Relaxed structures from a DFT study of an O vacancy near the interface of SiO2 on Si0.75Ge0.25(110) strained to Si

They can include metastable forms and reference structures, such as a clean host or a free molecule. Learned potentials proposed many of the starting structures, and made any amorphous part.

A periodic cell (Ge24H6O72Si128), relaxed in r2SCAN:
230
Lattice="10.8886 0 0 0 11.5491 0 -0.1192 0.8476 31.2664" pbc="T T T"
Si 1.508 0.31 0.626
Si 1.4 4.043 0.581
Si 2.889 2.232 0.748
Si 8.251 2.258 0.69
Si 7.925 6.06 0.653
Si 2.821 5.93 0.837
Si 1.617 7.903 0.758
Si 6.721 8.072 0.765
Si 2.813 9.921 0.841
Si 8.017 10.067 0.769
Si 6.727 0.462 0.877
Si 6.787 4.042 0.944
Si 0.001 0.33 2.529
Si 10.863 4.099 2.521
Si 9.487 6.029 2.464
Ge 10.873 7.974 2.535
Si 9.515 9.953 2.583
Si 9.462 2.203 2.651
Si 5.402 0.322 2.778
Si 4.033 2.203 2.785
Ge 5.429 4.113 2.849
Si 4.076 6.03 2.791
Ge 5.424 8.011 2.758
Si 4.075 9.96 2.793
Si 1.289 4.184 4.516
Si 8.203 6.048 4.507
Si 1.239 0.274 4.563
Ge 2.604 2.212 4.648
Si 8.199 2.198 4.63
Si 2.667 6.074 4.64
Si 1.299 7.972 4.594
Ge 8.187 9.923 4.595
Si 6.797 0.321 4.651
Si 6.871 4.122 4.708
Si 6.838 7.956 4.659
Ge 2.659 9.921 4.681
Si 10.859 0.253 6.541
Ge -0.009 4.164 6.53
Si 4.084 6.062 6.536
Si 9.504 6.098 6.477
Si -0.025 7.995 6.546
Si 5.458 0.265 6.582
Ge 4.076 2.218 6.595
Ge 9.487 2.18 6.608
Si 5.469 4.159 6.584
Si 5.445 7.984 6.571
Si 4.088 9.905 6.605
Si 9.512 9.903 6.583
Ge 8.128 6.071 8.436
Ge 1.355 0.271 8.497
Si 6.792 0.276 8.515
Si 2.707 2.229 8.543
Si 1.345 4.12 8.508
Si 6.776 4.112 8.521
Ge 2.721 6.066 8.502
Si 1.337 8.006 8.485
Si 6.756 8.015 8.531
Si 2.743 9.878 8.536
Si 8.149 9.909 8.506
Si 8.128 2.199 8.555
Si -0.007 4.093 10.436
Ge 9.546 6.068 10.412
Si 0.017 8.027 10.442
Si 9.516 9.909 10.425
Si 4.016 2.209 10.48
Si 9.494 2.195 10.462
Ge 5.417 4.134 10.482
Si 4.081 6.097 10.454
Si 5.437 7.995 10.491
Si 4.041 9.868 10.498
Si -0.029 11.827 10.462
Ge 5.407 11.821 10.468
Si 2.683 2.192 12.411
Si 8.136 2.198 12.378
Si 1.323 4.107 12.375
Si 6.784 4.1 12.433
Ge 2.678 6.072 12.371
Ge 8.139 6.058 12.399
Si 1.309 8.027 12.42
Si 6.751 7.998 12.448
Si 2.71 9.905 12.441
Ge 8.165 9.906 12.399
Si 1.348 11.811 12.383
Si 6.778 11.841 12.425
Si 4.057 2.173 14.323
Ge 9.519 2.221 14.308
Si 5.425 4.076 14.346
Si 0.011 4.154 14.32
Ge 4.104 6.072 14.345
Si 9.535 6.066 14.32
Si 5.423 11.829 14.347
Si -0.029 7.986 14.366
Si 5.432 8.037 14.409
Si 4.037 9.924 14.408
Si 9.489 9.873 14.386
Ge 0.018 11.787 14.372
Si 1.457 4.101 16.177
Ge 8.088 6.053 16.21
Si 2.772 2.165 16.279
Ge 8.2 2.197 16.328
Si 6.739 4.096 16.28
Si 2.727 6.039 16.271
Si 8.088 9.914 16.275
Si 6.757 11.828 16.285
Ge 1.311 7.977 16.372
Si 6.71 8.02 16.397
Si 2.713 9.927 16.39
Si 1.346 11.848 16.365
Si 0.197 4.193 18.099
Si 9.525 5.941 18.067
Si 4.107 2.179 18.229
Si 9.663 2.334 18.24
Si 5.427 4.112 18.233
Si 4.032 6.002 18.201
Si 9.41 9.963 18.19
Si 5.451 11.798 18.24
Si 10.675 7.974 18.263
Si -0.039 11.812 18.3
Si 5.305 7.942 18.362
Si 4.013 9.96 18.381
H 3.187 2.174 19.407
O 8.593 5.526 19.371
O 8.656 2.779 19.477
O 1.064 4.338 19.516
O 6.375 4.109 19.59
O 3.09 6.04 19.555
O 8.498 10.065 19.571
O 6.436 11.745 19.569
O 0.865 11.575 19.665
O 6.094 7.671 19.813
O 3.12 10.209 19.763
Si 7.945 4.16 19.956
Si 1.931 5.356 20.436
Si 0.272 7.909 20.545
Si 7.42 10.847 20.477
Si 1.782 10.613 20.588
O 1.013 6.541 21.044
O 1.053 9.246 21.05
H 9.833 7.935 21.191
Si 6.095 8.194 21.333
O 6.62 9.724 21.333
O 8.164 4.231 21.529
O 8.124 11.847 21.534
O 2.586 4.545 21.662
O 4.614 8.218 22.015
O 2.031 11.412 21.967
O 6.972 7.226 22.318
O 3.191 2.098 22.469
O 5.037 4 22.593
Si 3.441 3.684 22.693
Si 7.766 0.826 23.017
O 6.696 2.026 22.995
Si 8.742 4.627 22.959
Si 2.189 0.998 23.095
O 9.194 6.189 23.068
O 10.015 3.708 23.311
Si 8.094 7.305 23.497
O 0.8 1.694 23.555
Si 6.156 3.406 23.623
Si 4.421 8.343 23.613
O 8.396 8.906 23.656
O 9.129 1.252 23.753
O 7.054 11.2 23.845
O 7.441 4.354 23.913
O 3.185 9.297 23.996
Si 10.301 2.31 24.082
O 2.973 3.964 24.231
O 4.069 6.871 24.217
O 5.774 8.96 24.287
Si 7.206 9.727 24.434
O 2.817 11.841 24.423
H 0.406 9.818 24.516
O 5.379 3.208 25.04
Si 2.539 10.364 25.023
O 7.778 6.925 25.06
O 0.969 10.07 25.25
Si 3.92 3.714 25.532
O 10.261 2.621 25.676
Si 3.485 6.584 25.701
O 1.871 6.758 25.769
O 7.548 9.874 26.007
O 9.277 5.016 26.116
O 3.982 5.16 26.265
Si 8.78 6.543 26.28
O 10.184 7.383 26.254
O 3.299 2.616 26.514
O 3.245 10.197 26.499
H 6.063 11.879 26.536
O 4.168 7.698 26.656
Si 9.479 3.547 26.75
Si 0.747 7.078 26.899
O 7.989 2.99 27.1
Si 6.699 10.693 27.123
Si 4.118 9.135 27.324
O 7.98 6.833 27.647
O 1.364 1.31 27.735
O 1.235 8.388 27.719
O 5.55 9.688 27.698
Si 2.606 2.311 27.93
O 0.711 5.888 27.974
O 10.333 3.646 28.137
O 7.59 11.041 28.389
O 10.074 11.723 28.479
Si 7.381 3.111 28.615
O 2.057 3.696 28.571
O 5.792 2.881 28.807
Si 0.665 4.5 28.797
O 3.637 1.539 28.92
O 3.519 8.729 28.909
Si 0.708 11.98 28.918
O 7.545 4.679 29.031
Si 7.36 6.291 29.037
O 1.615 10.632 28.995
O 5.786 6.855 29.104
Si 1.756 9.054 29.064
Si 8.657 11.882 29.242
O 8.164 1.874 29.339
Si 4.772 2.202 29.878
Si 4.724 7.752 29.935
O 8.216 6.882 30.28
O 0.711 1.156 30.364
O 0.496 4.829 30.37
O 1.08 8.494 30.387
O 3.68 6.847 30.724
O 8.822 11.154 30.67
O 5.591 1.164 30.795
O 3.95 3.216 30.842
O 5.475 8.888 30.765
H 3.649 10.76 30.965
H 5.724 4.914 31.059

A periodic cell (Ge24H6O72Si128, charge +1, net moment 1 μB), relaxed in HSE06:
230
Lattice="10.8886 0 0 0 11.5491 0 -0.1192 0.8476 31.2664" pbc="T T T"
Si 1.521 0.287 0.638
Si 1.422 4.034 0.575
Si 7.942 6.079 0.649
Si 2.893 2.21 0.759
Si 2.828 5.927 0.825
Si 1.614 7.892 0.757
Si 6.692 8.052 0.779
Si 8.012 10.012 0.757
Si 6.618 0.315 0.889
Si 6.708 4.124 0.919
Si 2.814 9.899 0.854
Si 7.987 2.204 0.963
Si 0.019 0.287 2.53
Si -0.003 4.114 2.513
Si 9.482 6.02 2.473
Ge 10.872 7.961 2.534
Si 9.507 9.935 2.575
Si 9.53 2.189 2.678
Si 5.358 0.287 2.825
Si 4.022 2.186 2.794
Si 4.064 6.018 2.79
Ge 5.417 7.99 2.779
Si 4.048 9.923 2.816
Ge 5.417 4.097 2.88
Si 1.289 4.173 4.523
Si 8.209 6.04 4.515
Si 1.239 0.257 4.572
Si 8.189 2.184 4.624
Si 2.666 6.059 4.644
Si 1.288 7.949 4.599
Ge 8.19 9.904 4.595
Si 6.799 0.299 4.656
Ge 2.6 2.199 4.662
Si 6.882 4.117 4.716
Si 6.837 7.94 4.672
Ge 2.647 9.897 4.705
Si 10.86 0.235 6.545
Ge -0.01 4.155 6.533
Si 4.086 6.05 6.536
Si 9.503 6.088 6.484
Si 5.461 0.252 6.587
Ge 4.081 2.206 6.602
Ge 9.492 2.166 6.6
Si 5.471 4.148 6.586
Si -0.025 7.981 6.552
Si 5.446 7.97 6.579
Si 4.093 9.891 6.614
Si 9.514 9.887 6.584
Ge 8.127 6.062 8.439
Ge 1.36 0.259 8.498
Si 6.796 0.263 8.514
Si 2.708 2.219 8.546
Si 8.124 2.189 8.545
Si 1.35 4.11 8.508
Si 6.777 4.102 8.521
Ge 2.724 6.056 8.501
Si 1.341 7.998 8.483
Si 6.756 8.007 8.535
Si 2.748 9.866 8.54
Si 8.15 9.898 8.504
Si 9.498 2.187 10.447
Si -0.004 4.084 10.431
Ge 9.553 6.062 10.41
Si 0.022 8.023 10.437
Si 9.519 9.901 10.419
Si 4.017 2.2 10.478
Ge 5.418 4.126 10.48
Si 4.086 6.091 10.452
Si 5.44 7.988 10.492
Si 4.045 9.857 10.498
Si -0.029 11.818 10.458
Ge 5.409 11.812 10.466
Si 2.684 2.186 12.403
Si 8.14 2.193 12.362
Si 1.329 4.101 12.366
Si 6.791 4.093 12.426
Ge 2.68 6.069 12.367
Ge 8.142 6.053 12.394
Si 1.313 8.025 12.413
Si 6.755 7.994 12.446
Si 2.714 9.9 12.436
Ge 8.169 9.901 12.393
Si 1.353 11.804 12.372
Si 6.785 11.836 12.419
Si 4.063 2.17 14.307
Ge 9.53 2.219 14.289
Si 5.428 4.071 14.332
Si 0.02 4.154 14.309
Ge 4.112 6.07 14.338
Si 9.545 6.065 14.309
Si 5.427 11.827 14.335
Si -0.021 7.984 14.357
Si 5.437 8.038 14.404
Si 4.042 9.923 14.398
Si 9.495 9.867 14.379
Ge 0.024 11.781 14.36
Si 1.47 4.101 16.16
Ge 8.09 6.056 16.19
Si 2.783 2.166 16.261
Ge 8.207 2.197 16.307
Si 6.749 4.094 16.257
Si 2.735 6.039 16.265
Si 8.09 9.914 16.262
Si 1.359 11.85 16.347
Si 6.763 11.828 16.266
Ge 1.316 7.977 16.363
Si 6.711 8.023 16.393
Si 2.718 9.927 16.376
Si 9.532 5.943 18.044
Si 0.206 4.2 18.078
Si 4.121 2.18 18.204
Si 9.678 2.34 18.215
Si 5.446 4.108 18.212
Si 4.048 5.995 18.192
Si 10.671 7.98 18.247
Si 9.417 9.975 18.173
Si 5.457 11.798 18.218
Si -0.027 11.819 18.275
Si 5.303 7.946 18.361
Si 4.014 9.967 18.368
O 8.603 5.521 19.342
H 3.202 2.179 19.379
O 8.679 2.781 19.454
O 1.067 4.348 19.493
O 3.117 6.008 19.547
O 6.437 11.741 19.545
O 6.398 4.098 19.561
O 8.516 10.095 19.555
O 0.872 11.587 19.638
O 3.126 10.236 19.744
O 6.087 7.687 19.813
Si 7.964 4.157 19.932
Si 1.937 5.354 20.418
Si 0.286 7.919 20.525
Si 7.428 10.861 20.459
Si 1.786 10.63 20.566
O 1.035 6.555 21.01
O 1.065 9.258 21.014
H 9.857 7.939 21.188
Si 6.11 8.211 21.33
O 6.644 9.734 21.316
O 8.19 4.234 21.504
O 8.113 11.869 21.519
O 2.562 4.543 21.657
O 4.639 8.239 22.028
O 2.01 11.426 21.951
O 6.99 7.256 22.322
O 3.159 2.106 22.483
O 5.012 3.991 22.58
Si 3.417 3.689 22.689
Si 8.73 4.634 22.943
Si 7.752 0.832 23.002
O 6.679 2.026 22.994
Si 2.157 1.001 23.088
O 9.187 6.192 23.071
O 9.99 3.714 23.334
Si 8.1 7.314 23.509
O 0.771 1.695 23.555
Si 6.137 3.41 23.603
Si 4.447 8.361 23.622
O 8.411 8.909 23.698
O 9.107 1.257 23.75
O 7.052 11.199 23.827
O 7.413 4.369 23.874
O 3.215 9.318 23.997
Si 10.275 2.309 24.083
O 2.969 3.991 24.228
O 4.083 6.899 24.236
O 5.795 8.963 24.311
Si 7.218 9.743 24.448
O 2.774 11.841 24.421
H 0.403 9.83 24.51
O 5.371 3.219 25.029
Si 2.535 10.362 25.017
O 7.791 6.921 25.072
O 0.977 10.024 25.251
Si 3.919 3.735 25.52
O 10.234 2.601 25.685
Si 3.51 6.604 25.716
O 1.897 6.766 25.801
O 7.542 9.94 26.024
O 9.238 4.985 26.143
O 4.003 5.174 26.264
Si 8.781 6.523 26.286
O 10.195 7.341 26.276
H 5.948 11.892 26.428
O 3.286 2.645 26.507
O 3.243 10.2 26.497
O 4.195 7.714 26.68
Si 9.484 3.527 26.772
Si 0.763 7.074 26.915
Si 6.652 10.785 27.084
O 8.019 2.955 27.201
Si 4.136 9.162 27.322
O 7.983 6.815 27.657
O 1.227 8.393 27.732
O 5.552 9.75 27.716
O 1.361 1.328 27.763
Si 2.61 2.325 27.92
O 0.744 5.898 28.008
O 10.362 3.652 28.141
O 7.513 11.309 28.316
O 10.047 11.787 28.509
O 2.078 3.7 28.595
Si 7.412 3.133 28.698
Si 0.688 4.503 28.804
O 3.653 1.547 28.892
O 5.833 2.867 28.877
O 3.524 8.749 28.911
Si 0.692 11.997 28.933
O 1.581 10.641 29.004
O 7.556 4.697 29.122
Si 7.368 6.311 29.052
O 5.798 6.872 29.125
Si 1.754 9.067 29.061
Si 8.629 11.964 29.258
O 8.226 1.979 29.537
Si 4.768 2.172 29.88
Si 4.714 7.771 29.924
O 8.231 6.914 30.287
O 0.702 1.145 30.394
O 0.492 4.798 30.385
O 1.093 8.502 30.391
O 8.741 11.12 30.626
O 3.683 6.858 30.718
O 5.544 1.088 30.788
O 5.463 8.889 30.778
O 3.965 3.172 30.868
H 5.652 4.923 31.04
H 3.651 10.738 30.982

A periodic cell (Ge48H12O145Si256, charge +1, net moment 1 μB), relaxed in HSE06:
461
Lattice="10.8886 11.5491 0 -10.8886 11.5491 0 -0.1192 0.8476 31.2664" pbc="T T T"
Si 1.447 4.074 0.524
Si -2.945 6.063 0.645
Si -9.365 11.835 0.64
Si 1.518 11.874 0.648
Si 1.476 15.592 0.605
Si -2.93 17.658 0.635
Si 2.821 6.02 0.672
Si 1.45 7.909 0.653
Si 2.734 9.879 0.728
Si -2.958 13.732 0.651
Si 1.609 19.432 0.738
Si -4.219 8.016 0.782
Si 6.716 8.077 0.826
Si -8.082 9.89 0.837
Si -2.868 9.942 0.778
Si 8.055 10.013 0.776
Si -8.013 13.763 0.766
Si 2.929 13.753 0.795
Si -4.208 15.707 0.843
Si 2.85 17.487 0.839
Si -4.28 11.796 0.853
Si 6.636 11.844 0.895
Si 6.713 15.661 0.922
Si 7.986 13.744 0.964
Si 0.027 0.292 2.531
Si 0.019 4.133 2.481
Si -1.4 6.029 2.472
Si -0.011 11.845 2.505
Si -1.413 13.739 2.481
Si -0.015 15.653 2.485
Si -1.408 17.569 2.464
Ge -0.011 19.506 2.526
Ge 0.007 7.957 2.575
Si -1.381 9.918 2.599
Si -1.358 21.49 2.589
Si -1.338 2.203 2.659
Si 4.005 6.054 2.705
Si 3.984 9.907 2.718
Ge -5.478 7.987 2.785
Ge 5.395 8.002 2.785
Si -6.844 9.919 2.797
Si -5.526 11.827 2.805
Si 5.337 11.803 2.804
Si -6.858 13.738 2.783
Si 4.051 13.732 2.815
Ge -5.5 15.684 2.81
Si 4.072 17.568 2.803
Ge 5.43 15.651 2.886
Si 1.293 4.178 4.503
Si -2.676 6.043 4.509
Si 1.219 11.811 4.545
Si -2.734 13.749 4.486
Si 1.274 15.708 4.502
Si -2.694 17.597 4.496
Si 2.673 6.062 4.614
Si 1.29 7.947 4.62
Ge -2.703 9.911 4.603
Ge 8.187 9.901 4.589
Si -9.64 11.814 4.565
Si -4.098 11.849 4.638
Si 6.791 11.837 4.63
Si 8.187 13.729 4.596
Si 2.653 17.596 4.635
Si 1.291 19.497 4.587
Si -4.049 7.942 4.669
Si 6.818 7.946 4.67
Ge -8.241 9.897 4.689
Ge 2.638 9.903 4.655
Ge 2.594 13.743 4.653
Ge -8.28 13.756 4.65
Si -4.041 15.684 4.66
Si 6.891 15.669 4.717
Si -0.029 0.236 6.531
Ge -0.013 4.153 6.511
Si -1.384 6.09 6.476
Si 4.085 6.051 6.51
Si -0.043 11.793 6.516
Ge -1.424 13.722 6.492
Ge -0.025 15.704 6.507
Si -1.397 17.64 6.464
Si 4.078 17.593 6.524
Si -0.03 19.529 6.535
Ge -1.404 2.163 6.578
Si -5.45 7.967 6.567
Si -0.027 7.983 6.56
Si 5.436 7.977 6.574
Si -6.796 9.893 6.597
Si -1.378 9.89 6.584
Si 4.081 9.9 6.576
Si -5.432 11.808 6.571
Si 5.46 11.803 6.567
Ge -6.811 13.761 6.593
Ge 4.074 13.752 6.592
Si -5.419 15.7 6.558
Si 5.466 15.694 6.577
Si -1.377 21.437 6.573
Ge -2.766 6.061 8.426
Ge -2.768 17.616 8.422
Si 1.343 4.112 8.49
Ge 2.721 6.057 8.478
Si -4.138 8.006 8.522
Si 1.339 8.002 8.481
Si 6.748 8.013 8.527
Si -8.145 9.868 8.521
Si -2.746 9.899 8.497
Si 2.738 9.876 8.509
Si 8.146 9.9 8.492
Ge -9.532 11.811 8.484
Si -4.097 11.817 8.496
Ge 1.344 11.817 8.474
Si 6.791 11.815 8.498
Si -2.766 13.741 8.475
Si 8.121 13.738 8.526
Si -8.184 13.772 8.534
Si 2.701 13.77 8.533
Si -4.115 15.654 8.493
Si 1.336 15.658 8.487
Si 6.772 15.651 8.51
Ge 2.715 17.603 8.487
Si 1.335 19.548 8.466
Si -1.395 2.188 10.429
Si -0.008 4.086 10.413
Ge -1.339 6.064 10.396
Si 4.081 6.092 10.431
Si 0.019 8.025 10.432
Si -1.377 9.902 10.411
Ge -5.484 11.815 10.448
Si -0.038 11.821 10.438
Ge 5.402 11.814 10.448
Si -1.399 13.738 10.396
Si -0.012 15.635 10.411
Ge -1.343 17.614 10.395
Si 4.078 17.639 10.437
Si 0.017 19.573 10.421
Si -1.375 21.452 10.405
Si -0.033 23.369 10.443
Si -5.455 7.986 10.478
Si 5.431 7.991 10.481
Si -6.849 9.859 10.48
Si 4.033 9.862 10.475
Si -6.875 13.752 10.465
Si 4.009 13.751 10.466
Ge -5.472 15.676 10.458
Ge 5.412 15.675 10.468
Si 1.324 4.103 12.349
Si -2.754 13.745 12.321
Si 8.134 13.743 12.343
Si 1.319 15.652 12.349
Ge -2.751 6.055 12.378
Ge 2.677 6.07 12.35
Si -4.14 7.995 12.43
Si 1.309 8.026 12.404
Si 6.746 7.997 12.436
Si -8.18 9.902 12.418
Ge -2.725 9.903 12.386
Si 2.707 9.902 12.42
Ge 8.163 9.903 12.377
Si -9.54 11.806 12.357
Si -4.11 11.839 12.402
Si 1.344 11.805 12.356
Si 6.776 11.838 12.402
Si -8.209 13.738 12.391
Si 2.675 13.736 12.39
Si -4.104 15.645 12.409
Si 6.785 15.644 12.413
Ge -2.753 17.606 12.38
Ge 2.673 17.619 12.352
Si 1.308 19.575 12.396
Ge -1.365 2.219 14.268
Si 0.013 4.156 14.29
Si -1.35 6.067 14.294
Ge 4.105 6.071 14.325
Si -0.025 7.985 14.349
Si -5.466 11.83 14.321
Ge 0.018 11.783 14.346
Si 5.418 11.827 14.318
Si -6.829 13.723 14.295
Si 4.055 13.72 14.293
Ge -1.365 13.769 14.251
Si -5.463 15.623 14.322
Si 5.421 15.621 14.318
Si 0.011 15.706 14.293
Si -1.355 17.616 14.299
Ge 4.105 17.618 14.324
Si -0.027 19.532 14.34
Ge 0.019 23.332 14.344
Si -5.459 8.039 14.386
Si 5.43 8.039 14.396
Si -6.851 9.925 14.379
Si -1.4 9.867 14.375
Si 4.033 9.922 14.388
Si -1.399 21.416 14.361
Si 1.464 4.104 16.141
Si 1.463 15.651 16.145
Ge -2.809 6.059 16.172
Si 8.08 9.91 16.24
Si 6.756 11.825 16.245
Si -8.107 13.722 16.249
Si 2.779 13.719 16.248
Si 6.742 15.642 16.242
Ge -2.808 17.609 16.187
Si 2.731 6.041 16.256
Si -2.808 9.914 16.259
Si -4.129 11.831 16.251
Si -9.53 11.854 16.329
Si 1.357 11.852 16.334
Ge -2.683 13.748 16.272
Ge 8.197 13.744 16.284
Si -4.144 15.643 16.252
Si 2.732 17.588 16.255
Ge 1.312 19.524 16.345
Si -4.189 8.022 16.376
Ge 1.307 7.978 16.359
Si 6.694 8.023 16.392
Si -8.176 9.928 16.355
Si 2.712 9.929 16.373
Si -1.368 5.948 18.024
Si -1.362 17.491 18.039
Si 0.19 4.202 18.051
Si 0.201 15.75 18.066
Si -1.472 21.52 18.142
Si -1.22 2.338 18.188
Si 4.041 5.991 18.188
Si -0.233 7.983 18.241
Si -1.482 9.984 18.174
Si -5.437 11.8 18.204
Si 5.453 11.796 18.201
Si -6.769 13.734 18.196
Si 4.119 13.729 18.191
Si -1.212 13.885 18.181
Si -5.439 15.66 18.217
Si 5.443 15.656 18.199
Si 4.044 17.539 18.187
Si -0.218 19.527 18.228
Si -0.034 23.369 18.25
Si -5.594 7.946 18.346
Si -6.881 9.969 18.347
Si -0.029 11.82 18.261
Si 5.283 7.95 18.371
Si 3.997 9.98 18.38
O -2.296 5.52 19.32
O -2.28 17.06 19.343
H -7.692 13.725 19.369
H 3.2 13.726 19.367
O -2.236 14.313 19.401
O 8.668 14.328 19.425
O 1.045 4.346 19.468
O 3.103 5.992 19.538
O 8.515 10.079 19.521
O -4.467 11.739 19.535
O 6.444 11.735 19.517
O 1.06 15.897 19.482
O 3.122 17.535 19.548
O -2.363 10.135 19.566
O -10.028 11.589 19.615
O 0.855 11.591 19.632
O 6.392 15.648 19.55
O -4.489 15.655 19.57
O -7.771 10.241 19.721
O -4.793 7.698 19.789
O 6.062 7.677 19.818
O 3.123 10.285 19.757
Si -2.928 4.154 19.914
Si -2.916 15.689 19.925
Si 1.915 5.344 20.403
Si 7.435 10.851 20.428
Si 1.929 16.899 20.416
Si 0.279 7.921 20.518
Si -9.109 10.639 20.546
Si -3.471 10.881 20.465
Si 0.282 19.476 20.507
Si 1.768 10.65 20.581
O 1.018 6.549 20.993
O 1.076 9.251 20.987
O 1.034 18.114 20.988
O 1.06 20.816 20.997
H -1.035 7.95 21.187
H -1.037 19.496 21.164
Si -4.779 8.212 21.311
Si 6.101 8.211 21.337
O -4.244 9.734 21.307
O 6.653 9.728 21.286
O -2.682 4.227 21.48
O -2.826 11.907 21.532
O 8.137 11.867 21.468
O -2.63 15.715 21.489
O 2.52 4.513 21.636
O 2.527 16.094 21.671
O -8.878 11.445 21.92
O -6.258 8.233 21.991
O 4.636 8.263 22.038
O 1.941 11.442 21.971
O -3.912 7.248 22.304
O -3.901 18.797 22.314
O 3.074 13.649 22.504
O -7.735 13.659 22.527
O 4.973 15.502 22.555
O -5.911 15.561 22.562
Si 3.375 15.221 22.699
Si -7.502 15.252 22.695
Si -2.175 4.623 22.933
O 6.68 13.566 22.925
Si -2.157 16.179 22.938
Si -3.188 12.405 23.024
Si 7.75 12.369 22.951
O -4.273 13.59 23.034
O -1.7 17.738 23.022
O -1.723 6.184 23.063
Si -8.744 12.541 23.09
Si 2.081 12.544 23.138
O -0.919 3.705 23.339
O -0.919 15.285 23.432
O 0.755 1.683 23.546
Si -2.813 7.303 23.504
Si -2.781 18.852 23.497
Si -6.455 8.339 23.587
Si 4.453 8.382 23.641
O 0.711 13.255 23.633
Si 6.116 14.927 23.561
Si -4.79 15.002 23.602
O -2.512 8.897 23.697
O 7.037 11.175 23.738
O 9.092 12.792 23.723
O -2.452 20.443 23.668
O -3.509 4.357 23.835
O -3.874 11.2 23.827
O -1.848 12.84 23.783
O -3.506 15.958 23.826
O -7.715 9.264 23.952
O 3.24 9.355 24.025
Si -0.632 2.292 24.075
O 2.937 4.049 24.22
O 4.052 6.919 24.228
Si -0.672 13.865 24.171
O 2.965 15.538 24.246
O 4.127 18.414 24.201
O 5.84 8.941 24.287
O -5.125 8.967 24.282
Si -3.703 9.741 24.437
Si 7.246 9.744 24.412
O -8.149 11.79 24.407
H 0.358 21.293 24.44
O 2.724 11.855 24.461
H 0.496 9.269 24.789
O 0.87 10.126 24.989
Si -8.406 10.301 24.973
Si 2.469 10.359 25.029
O 5.367 14.707 24.99
O -5.544 14.88 25.039
O -3.123 6.891 25.062
O -3.053 18.441 25.061
O 0.92 21.521 25.18
Si 3.936 15.247 25.516
Si -7.007 15.381 25.523
O -0.674 2.564 25.678
Si 3.518 6.725 25.748
Si 3.579 18.116 25.691
O -0.764 14.136 25.775
O 1.974 18.301 25.779
O 1.909 6.96 25.866
O -3.397 9.924 26.016
O 7.627 10.013 25.957
O -1.675 4.945 26.133
O -0.706 7.298 26.229
O 4.074 16.691 26.246
O -0.602 18.728 26.17
O 3.927 5.258 26.285
Si -2.121 6.488 26.268
H 6.34 12.185 26.328
O -1.843 16.471 26.341
Si -2.088 18.066 26.305
O -7.715 10.124 26.457
O 3.036 10.169 26.543
O 3.305 14.17 26.516
O -7.628 14.256 26.482
O 4.281 7.846 26.604
H -4.83 11.973 26.566
O -6.631 7.684 26.651
Si -1.416 3.492 26.77
Si -1.42 15.035 26.949
Si 0.828 18.586 26.883
Si 0.728 7.088 26.964
Si 6.752 10.936 26.975
Si -4.242 10.753 27.122
O 8.009 14.474 27.204
Si -6.79 9.124 27.29
Si 4.108 9.264 27.351
O 5.478 10.073 27.413
O -2.912 6.777 27.645
O -2.733 14.379 27.646
O -5.411 9.773 27.692
O -2.758 18.647 27.653
O 1.192 19.947 27.692
O -9.463 12.844 27.76
O 1.361 12.904 27.798
O 0.735 5.805 27.922
O 1.016 8.35 27.916
Si -8.241 13.879 27.909
Si 2.648 13.854 27.942
O 0.891 17.457 28.019
O -0.529 3.594 28.134
O -0.385 15.231 28.179
O 7.566 11.254 28.319
O -3.364 11.067 28.42
O 10.078 11.794 28.508
O 2.08 3.661 28.634
O -0.992 12.107 28.6
O 2.197 15.253 28.633
O -1.21 9.502 28.7
Si 7.416 14.654 28.707
Si 0.682 4.459 28.787
O -7.134 13.131 28.824
Si 0.817 16.074 28.831
O -7.389 8.694 28.879
O 3.799 8.844 28.887
Si -10.165 11.987 28.927
O 3.679 13.048 28.899
O 5.839 14.392 28.892
O -3.462 16.54 28.936
Si -3.523 6.284 29.044
O -9.3 10.614 29.01
Si 0.569 12.171 28.991
Si -3.406 14.943 29.009
Si -3.461 18.137 29.009
Si 1.733 20.585 29.038
O -3.329 4.672 29.126
O -5.095 6.848 29.111
Si 0.35 9.237 29.07
O 1.121 10.657 29.146
Si -1.935 10.896 29.098
O -4.935 14.451 29.103
O -4.98 18.69 29.106
Si 8.655 11.942 29.259
O 8.237 13.505 29.543
Si -6.179 7.747 29.907
Si 4.748 7.974 29.875
Si -6.09 13.695 29.919
Si 4.785 13.675 29.893
O -2.671 6.896 30.282
O -2.565 14.496 30.331
O -2.568 18.58 30.3
O 0.474 4.791 30.36
O -10.154 12.693 30.385
O 0.715 12.92 30.416
O 0.59 16.393 30.399
O 1.088 20.016 30.375
O 0.441 8.569 30.535
O 8.782 11.119 30.641
O 3.785 6.955 30.688
O -2.055 10.934 30.7
O 3.691 18.39 30.723
O -5.431 8.869 30.762
O -5.413 12.521 30.798
O 5.579 12.595 30.787
O 5.497 9.003 30.866
H 3.576 10.763 30.869
O -6.926 14.671 30.898
O 3.993 14.67 30.894
H -7.249 10.723 30.964
H 5.65 16.461 31.048
H -5.291 16.583 30.986
